| Compound | System | Method | Remark | Overall reaction energy, normalized per atom removed [eV] |
|---|---|---|---|---|
| fluorinated α-Al2O3(0001) with 15.3 F/nm² | reaction Al* + 3 F* + 2 pyridine(g) → Al vacancy + AlF3(py)2(g) (py = pyridine) at a top Al atom (originally bonded to 3 O and 3 F), 1.37 nm² supercell | r²SCAN+rVV10 | not checked against measurements | 1.95 |
| 5-coordinate surface site on α-AlF3(01-12) | reaction Al* + 3 F* + 2 Al(CH3)3(g) → Al vacancy + 3 AlF(CH3)2(g) at a top Al atom (originally bonded to 5 F), 1.92 nm² supercell | HSE06-D3(BJ)//r²SCAN+rVV10 | r2SCAN+rVV10 missed its lab check on which materials etch | 4.69 |